MnRh5In4 (space group P4/mmm), (101) surface, 6.2 Å thick film; r²SCAN; density of states within about 0.2 eV of the Fermi level 0.471 states/eV per atom; spin polarisation near the Fermi level 16.45 %; largest spin moment on one atom 3.994 μB
Mg2Cd3Se2Te3 (space group I-4m2); r²SCAN; mean electron mass 0.16 electron masses
Ta2Cr (space group I4/mmm), (001) surface, 19.3 Å thick film; HSE (remark: doubtful: it includes the strain energy of another functional's geometry); surface energy 2.47 J/m²
Nb3Fe7CoAl (space group P3m1), neutral Va_Nb defect (next to 3 Al, 3 Co, 9 Fe and 1 Nb), 36-site supercell; MS-B86bl (remark: not the ground state); density of states within about 0.4 eV of the Fermi level 0.937 states/eV per atom; spin polarisation near the Fermi level -5.45 %; net spin moment of the cell 41.57 μB; largest spin moment on one atom 2.286 μB
Sc2InSe (space group R-3m), (11-20) surface, 5.4 Å thick film; r²SCAN; density of states within about 0.2 eV of the Fermi level 0.733 states/eV per atom
Mg3Ag3Zn2 (space group Immm), (100) surface, 8.3 Å film; HSEsol (remark: doubtful); density of states within about 0.2 eV of the Fermi level 0.226 states/eV per atom
ScIn3Ga2N6 (space group P3m1), neutral Sc_Ga defect (site 1 of 2), 36-site supercell; DD-r2SCANH; computed widest gap near the Fermi level 2.229 eV; computed gap between filled and empty levels 2.229 eV
Co5NiCu2 (space group Pmm2), Fe_Co defect (next to 8 Co and 4 Cu), sublattice concentration 1/20; r²SCAN; density of states within about 0.4 eV of the Fermi level 0.813 states/eV per atom; spin polarisation near the Fermi level -64.96 %; net spin moment of the cell 40.44 μB; largest spin moment on one atom 2.986 μB
SnGe7 (space group C2/m), Tl_Sn defect, sublattice concentration 1/4; GFN1-xTB (tight binding); density of states within about 0.4 eV of the Fermi level 0.146 states/eV per atom
WMoSi2 (space group P4mm), Ta_Mo defect, sublattice concentration 1/8; r2SCAN+rVV10; density of states within about 0.4 eV of the Fermi level 0.297 states/eV per atom
Zn2Ga3Al3 (space group Immm); SevenNet-0 (machine-learned potential); volume 16.9 Å³ per atom
plutonium monosilicide (PuSi) (space group Pnma), Ge_Si defect, dopant: Ge, 6.25%; GGA-PBEsol; density of states within about 0.4 eV of the Fermi level 2.734 states/eV per atom; spin polarisation near the Fermi level 81.94 %; net spin moment of the cell 92.02 μB; largest spin moment on one atom 4.949 μB